Computed values

Q: What does r²SCAN give for Ge24Se5 in No. 44 (temperature: 300)?
A: The four-phonon scattering rate of heat-carrying phonons normalized to their total rate at 300 K (Boltzmann equation, r2SCAN functional) is 17.4 % and the phonon mean free path at 50% cumulative lattice thermal conductivity at 300 K (BTE, r2SCAN) is 20.9 nm.

Q: What does r²SCAN+rVV10 give for a NaSnN(10-11) slab in No. 160 (remark: may be polar)?
A: The surface formation energy is 1.04 J m⁻².

Task: estimate the r²SCAN+rVV10 result for Mg5Zn3Se16 in No. 148.
Answer: volumetric mass density 5.06 g/cc, energy relative to competing phases 43 meV atom⁻¹ and energy of cohesion 3.18 eV/atom

Q: What does r²SCAN give for MgAlSiP3 in Cc?
A: The bulk modulus is 82 GPa.

Q: What does r²SCAN+D3 give for TeO2 in No. 14?
A: The layer exfoliation energy is 26.0 meV Å⁻².

Task: estimate the HSE06 result for NaLiBeF4 in No. 62.
Answer: calculated minimum direct band gap 9.98 eV

Task: estimate the r²SCAN+rVV10 result for zinc-blende CdS (temperature: 300).
Answer: c-axis lattice thermal conductivity at 300 K from the Boltzmann transport equation with r2SCAN 12.75 W m⁻¹ K⁻¹
In the lab, CdS (phase not stated) shows a thermal conductivity of 20 W/(m K) (along c, 300 K, impurities at least 1e16 cm-3).

Task: estimate the r²SCAN result for a Te7Se2(001) slab in No. 13.
Answer: ionization potential 5.07 eV

Q: What does Slack's formula on r²SCAN+U's elastic constants give for LiWOF4 in No. 85?
A: The κL (Slack, 300 K) is 1.5 W m⁻¹ K⁻¹.

Task: estimate the r²SCAN result for NiCu3Be4 in No. 229.
Answer: heat of formation -0.18 eV/atom

Q: What does HSE06 give for ZnAlSiN3 in No. 8 (temperature: 300, grain: 20)?
A: The κL along the highest-κL direction (BTE, HSE06, 300 K) is 82.55 W m⁻¹ K⁻¹, the orientation-averaged phonon thermal conductivity at 300 K excluding phonon-isotope scattering (BTE with the HSE06 hybrid functional) is 70.86 W m⁻¹ K⁻¹, the four-phonon scattering rate normalized to the total rate for heat-carrying phonons at 300 K (BTE at the HSE06 level) is 2.8 %, the phonon MFP at 50% of cumulative κL at 300 K from the HSE06 Boltzmann transport equation is 514.6 nm, the a-axis lattice thermal conductivity at 300 K (BTE, HSE06) is 61.04 W m⁻¹ K⁻¹ and the κ_lat along the b axis at 300 K from the phonon Boltzmann equation in HSE06 is 82.55 W m⁻¹ K⁻¹.

Task: estimate the r²SCAN result for Li4ON2 in No. 44.
Answer: shear modulus 29 GPa and tensile modulus 72 GPa